Computed values

AlI3 adsorbed on Al-terminated Al3Ti(110) precovered with 10.0 Cl per nm² (1.4 nm² cell) was studied in rev-vdW-DF2 (remark: the surface itself rearranges; the layer has a lower arrangement that the search missed; may include a further rebuilding of the surface), where its adsorbate Al–I bond length equals 2.52 angstrom.